monoclinic KHf3Ti6Sn2Bi3 (No. 12)
functional: r2SCAN
formation energy per atom: -0.34 eV atom⁻¹

triclinic Sn(AsO4)(OH)·H2O (No. 2)
functional: r2SCAN
formation energy per atom: -1.34 eV atom⁻¹